* tetragonal CSi7 in I-42m, at 7.5 GPa: PET-OMat-S (machine-learned potential) V/N 16.3 A^3/atom
* tetragonal Cu2SrTe2 in I4/mmm, -1.2% strain applied along the [100] axis: HSE12s+SOC V/N 24.8 A^3/atom
* triclinic AgIn2NaSe3Te in P1: r2SCAN meta-GGA V/N 30.7 A^3/atom
* tetragonal As2KMg2Na in P4mm: PET-OMat-S (machine-learned potential) V/N 25.7 A^3/atom
* trigonal NbP2Sb2Ti3 in P3m1: r2SCAN meta-GGA V/N 18.2 A^3/atom
* monoclinic Cd5SSe2Te3Zn in Cm: HSE06 hybrid DFT V/N 30.3 A^3/atom
* monoclinic GeLa4O18SiTi4 in Cm: r²SCAN+D3(BJ)-ATM V/N 12.5 A^3/atom
* Ti2MoC in C2/m: rev-vdW-DF2 V/N 13.1 A^3/atom